Calculated properties

compound & symmetry & functional & remark & ΔE$_{mix}$ vs. Pmn21 SnSiO$_{4}$ and Pmn21 SnGeO$_{4}$ [meV/atom] \\
\hline
Sn$_{2}$SiGeO$_{8}$ & Pm & PBEsol+D3 & doubtful: it includes the strain energy of another functional's geometry & 3.363 \\